Calculated properties

[r2SCAN ΔSCF on r2SCAN+rVV10 geometries] bare monoclinic HfO2(-111), C atom (bonded to H and 2 C, and to Hf of the surface) of intact adsorbed acetylacetone (enol), coverage 0.76 per nm² (remark: its lab check passed, but had no case like this; at best metastable, as a reacted form is lower): C 1s binding energy (referenced to the vacuum level of the adsorbate-free surface, calibrated to one measured line) = 289.36 eV
[r²SCAN] amorphous InGaZnO4 of low density (5.53 g/cm³), O atom (neighbours Zn at 1.91 Å (which has 4 O), Ga at 1.92 Å (5 O), Zn at 2.00 Å (4 O), Ga at 2.09 Å (4 O); 2.44 Å from the defect) at interstitial H (charge -1; as H on metal; nearest metals Ga at 1.6 Å, Zn at 2.0 Å, Ga at 2.6 Å, Zn at 3.1 Å and In at 3.2 Å) (remark: such values missed their lab check; a learned potential made the glass; usually not the lowest form at this charge): C_Q(¹⁷O) = 2.60 MHz, η_Q = 0.20
[optB88-vdW//rev-vdW-DF2] Ni(CO) adsorbed on Si-terminated NiSi2(111) (remark: the same calculation in rev-vdW-DF2 missed its lab check): E_f (vs. Ni(s), CH4(g), H2O(g), H2(g)) = 0.89 eV
[r2SCAN+rVV10//rev-vdW-DF2] *CH2CH + *O → *C2H2 + *OH on Ru(0001) (remark: the same calculation in rev-vdW-DF2 missed its lab check): E_act vs. separately adsorbed reactants = 1.45 eV